| Formula | Space group | Case | Functional | Density of states within about 0.2 eV of the Fermi energy [states/eV per atom] | Spin polarization near E$_{F}$ [%] | Largest local spin magnetic moment μ$_{spin}$ [μB] |
|---|---|---|---|---|---|---|
| V$_{3}$Ga | P6$_{3}$/mmc | on the lattice of V3Sn | HISS | 0.571 | -11.13 | 1.567 |